Simulation summary

Compound & Space group & System & Method & Result \\
\hline
ZnSiSb$_{2}$ & I-42d & H$_{\mathrm{i}}$, under the most favorable growth conditions for the defect & r2SCAN+rVV10 with HSE06 band edges & charge-state +1 formation energy (E$_{F}$ at the VB maximum) 1.50 eV; charge-state -1 formation energy (E$_{F}$ at the VB maximum) 2.00 eV \\
anti-Ruddlesden-Popper Ba$_{4}$Sb$_{2}$O (001) surface & I4/mmm & outermost layer Ba, subsurface Sb & r2SCAN+rVV10 & filled surface-state position with respect to the VB maximum 0.46 eV; directionally averaged tensile surface stress 0.8 N/m \\